{"formula": "orthorhombic Ti2Co3Ir3", "sg": "Pmmm", "xc": "DFT (r2SCAN)", "mean Bader basin volume (Ti) [Å³]": 8.6, "mean Bader basin volume (Co) [Å³]": 11.5, "mean Bader basin volume (Ir) [Å³]": 17.9}
{"formula": "hexagonal SrZr3N4", "sg": "P63/mmc", "xc": "DFT (r2SCAN)", "mean Bader basin volume (Sr) [Å³]": 15.9, "mean Bader basin volume (Zr) [Å³]": 11.4, "mean Bader basin volume (N) [Å³]": 13.8}
{"formula": "triclinic NaCeP2S6", "sg": "P-1", "xc": "DFT (r2SCAN)", "mean Bader basin volume (Na) [Å³]": 10.6, "mean Bader basin volume (Ce) [Å³]": 20.2, "mean Bader basin volume (P) [Å³]": 10.7, "mean Bader basin volume (S) [Å³]": 31.2}
{"formula": "triclinic C22H20Br2N4O6S2", "sg": "P-1", "xc": "r2SCAN+rVV10", "mean Bader basin volume (C) [Å³]": 10.7, "mean Bader basin volume (H) [Å³]": 5.3, "mean Bader basin volume (O) [Å³]": 17.7, "mean Bader basin volume (N) [Å³]": 13.2, "mean Bader basin volume (S) [Å³]": 5.5, "mean Bader basin volume (Br) [Å³]": 32.4}
{"formula": "TlThSe2Cl", "sg": "P21/m", "xc": "r2SCAN+rVV10", "mean Bader basin volume (Tl) [Å³]": 31.7, "mean Bader basin volume (Th) [Å³]": 21.9, "mean Bader basin volume (Se) [Å³]": 35.9, "mean Bader basin volume (Cl) [Å³]": 36.2}
{"formula": "monoclinic Sr5Au5Zn2", "sg": "C2/m", "xc": "DFT (r2SCAN)", "mean Bader basin volume (Sr) [Å³]": 20.5, "mean Bader basin volume (Au) [Å³]": 36.8, "mean Bader basin volume (Zn) [Å³]": 20.9}
{"formula": "monoclinic Al2GeBr8", "sg": "C2/m", "xc": "r2SCAN+rVV10", "mean Bader basin volume (Al) [Å³]": 5.3, "mean Bader basin volume (Ge) [Å³]": 17.9, "mean Bader basin volume (Br) [Å³]": 39.6}
{"formula": "hexagonal CePd2Zn3", "sg": "P6/mmm", "xc": "DFT (r2SCAN)", "mean Bader basin volume (Ce) [Å³]": 21.4, "mean Bader basin volume (Pd) [Å³]": 19.3, "mean Bader basin volume (Zn) [Å³]": 15.4}
{"formula": "monoclinic NiGeP3", "sg": "Cc", "xc": "DFT (r2SCAN)", "mean Bader basin volume (Ni) [Å³]": 11.6, "mean Bader basin volume (Ge) [Å³]": 17.0, "mean Bader basin volume (P) [Å³]": 17.1}
{"formula": "CsAcCoO4", "sg": "P21/m", "xc": "r2SCAN+U", "mean Bader basin volume (Cs) [Å³]": 37.3, "mean Bader basin volume (Co) [Å³]": 9.0, "mean Bader basin volume (Ac) [Å³]": 22.3, "mean Bader basin volume (O) [Å³]": 17.5}
{"formula": "orthorhombic Ca3Pd3Sn", "sg": "Cmcm", "xc": "DFT (r2SCAN)", "mean Bader basin volume (Ca) [Å³]": 14.8, "mean Bader basin volume (Pd) [Å³]": 29.5, "mean Bader basin volume (Sn) [Å³]": 30.0}
{"formula": "monoclinic CsAgLaBr5", "sg": "C2/c", "xc": "r2SCAN+rVV10", "mean Bader basin volume (Cs) [Å³]": 39.8, "mean Bader basin volume (Ag) [Å³]": 25.3, "mean Bader basin volume (La) [Å³]": 21.8, "mean Bader basin volume (Br) [Å³]": 42.5}
{"formula": "orthorhombic CaPt2Sn4", "sg": "Pnma", "xc": "DFT (r2SCAN)", "mean Bader basin volume (Ca) [Å³]": 14.1, "mean Bader basin volume (Pt) [Å³]": 25.6, "mean Bader basin volume (Sn) [Å³]": 22.6}
{"formula": "orthorhombic Ca3Pd2Au2Ge4", "sg": "Immm", "xc": "DFT (r2SCAN)", "mean Bader basin volume (Ca) [Å³]": 14.2, "mean Bader basin volume (Pd) [Å³]": 20.6, "mean Bader basin volume (Au) [Å³]": 30.1, "mean Bader basin volume (Ge) [Å³]": 21.7}
{"formula": "Cs3OsF7", "sg": "P4/mbm", "xc": "DFT (r2SCAN)", "mean Bader basin volume (Cs) [Å³]": 34.9, "mean Bader basin volume (Os) [Å³]": 11.7, "mean Bader basin volume (F) [Å³]": 15.8}
{"formula": "hexagonal PrCdTl", "sg": "P63/mmc", "xc": "DFT (r2SCAN)", "mean Bader basin volume (Pr) [Å³]": 24.1, "mean Bader basin volume (Cd) [Å³]": 25.5, "mean Bader basin volume (Tl) [Å³]": 32.5}